Relaxed structures from a DFT study of these cases, among others:
- the reaction BaI* + F* + HI(g) → BaI2* + HF(g) at a top Ba atom (originally bonded to 7 F) on BaF2(111)
- the reaction BaI2* → Ba vacancy + BaI2(g) at a top Ba atom (originally bonded to 7 F) on BaF2(111)
- the reaction Ba* + 2 F* → Ba vacancy + BaF2(g) at a top Ba atom (originally bonded to 7 F) on BaF2(111)
- the reaction Ba* + 2 F* + 2 HI(g) → Ba vacancy + BaI2(g) + 2 HF(g) at a top Ba atom (originally bonded to 7 F) on BaF2(111)
- the etch reaction BaF2(s) + 2 HI(g) → BaI2(g) + 2 HF(g) of bulk BaF2 (Fm-3m)
- the reaction BaI* + F* + SiI4(g) → BaI2* + SiFI3(g) at a top Ba atom (originally bonded to 7 F) on BaF2(111)
- the reaction Ba* + 2 F* + 2 SiI4(g) → Ba vacancy + BaI2(g) + 2 SiFI3(g) at a top Ba atom (originally bonded to 7 F) on BaF2(111)
- a top Ba atom (originally bonded to 7 F) carrying 1 I (the surface has 1 F fewer) on BaF2(111)

They can include metastable forms and reference structures, such as a clean host or a free molecule. Learned potentials proposed many of the starting structures, and made any amorphous part.

A slab (Ba27F52I2), relaxed in r2SCAN+rVV10 with the first 18 atoms held:
81
Lattice="13.0726 0 0 6.5363 11.3212 0 0 0 27.5" pbc="T T F"
F 0 -0.001 6
F 4.357 -0.001 6
F 8.715 -0.001 6
F 2.179 3.773 6
F 6.536 3.773 6.001
F 10.894 3.773 6.001
F 4.357 7.547 6.001
F 8.715 7.547 6.001
F 13.072 7.547 6
Ba 4.357 2.515 6.801
Ba 8.715 2.515 6.802
Ba 13.072 2.515 6.801
Ba 6.536 6.289 6.801
Ba 10.893 6.289 6.801
Ba 15.251 6.289 6.801
Ba 8.715 10.063 6.801
Ba 13.072 10.063 6.801
Ba 17.43 10.063 6.801
F 2.177 1.258 7.699
F 6.536 1.257 7.687
F 10.895 1.255 7.715
F 4.359 5.033 7.708
F 8.713 5.033 7.715
F 13.072 5.03 7.709
F 6.534 8.804 7.723
F 10.893 8.804 7.699
F 15.254 8.805 7.708
F 4.353 2.52 9.424
F 8.721 2.519 9.435
F 13.068 2.517 9.443
F 6.538 6.294 9.443
F 10.893 6.284 9.443
F 15.25 6.288 9.437
F 8.71 10.06 9.435
F 13.074 10.056 9.424
F 17.435 10.062 9.443
Ba 2.179 1.261 10.335
Ba 6.532 1.255 10.308
Ba 4.362 5.035 10.344
Ba 10.896 8.803 10.335
Ba 15.256 8.807 10.344
Ba 10.896 1.251 10.365
Ba 8.71 5.035 10.365
Ba 13.07 5.03 10.36
Ba 6.531 8.802 10.375
F 8.699 0.004 11.23
F 6.532 3.758 11.23
F 10.89 11.319 11.226
F 2.197 3.784 11.26
F 10.874 3.762 11.293
F 17.419 7.541 11.266
F 8.712 7.566 11.268
F 13.091 7.558 11.26
F 6.551 11.309 11.268
F 6.506 1.241 12.939
F 10.903 1.152 13.014
F 2.189 1.274 12.962
F 13.068 5.029 12.976
F 4.436 5.069 13.011
F 8.628 5.092 13.014
F 10.914 8.806 12.962
F 15.323 8.854 13.011
F 6.463 8.763 13.072
Ba 0.086 0.049 13.913
Ba 4.355 -0.001 13.872
Ba 8.621 0.044 13.876
Ba 6.527 3.671 13.877
Ba 2.19 3.779 13.899
Ba 10.885 3.768 13.926
Ba 17.35 7.5 13.924
Ba 8.802 7.597 13.913
Ba 13.084 7.555 13.899
F 4.343 2.486 14.621
F 8.707 2.511 14.567
F 13.092 2.542 14.621
F 10.927 6.293 14.62
F 15.219 6.27 14.614
F 8.756 10.087 14.613
F 13.04 10.066 14.621
I 6.582 6.195 16.234
I 17.368 10.149 16.234

A molecule (BaI2), relaxed in r2SCAN+rVV10:
3
BaI2
Ba -0.787 0.428 -0.232
I 1.03 -0.508 -2.581
I -0.243 0.08 2.813
